Ga2O3 (space group R-3) | SCAN (remark: doubtful: it includes the strain energy of another functional's geometry) | formation energy -2.01 eV/atom [observed: Ga2O3 (monoclinic, C2/m): formation enthalpy -2.2576 eV/atom (298 K)]
CoNi2Al3 intermetallic (space group P-3m1) | rev-vdW-DF2 | average DOS within approximately ±0.2 eV of the Fermi level 0.636 states/eV per atom